{"compound": "HgZnTe2", "space_group": "R3m", "system": "temperature: 300", "method": "DFT (r2SCAN)", "phonon thermal conductivity κph in the direction where it is highest, from the Boltzmann equation with r2SCAN at 300 K [W/m-K]": 1.86, "direction-averaged phonon thermal conductivity of the isotopically pure crystal at 300 K from the Boltzmann transport equation with r2SCAN [W/m-K]": 1.69, "r2SCAN BTE 4ph share of heat-carrying phonon scattering at T = 300 K [%]": 28.3, "thermal-conductivity-weighted median phonon mean free path at 300 K from r2SCAN BTE calculations [nm]": 16.4, "lattice thermal conductivity along the a axis at 300 K from the Boltzmann transport equation with r2SCAN [W/m-K]": 1.86, "κ_lat,b (300 K, BTE, r2SCAN) [W/m-K]": 1.86}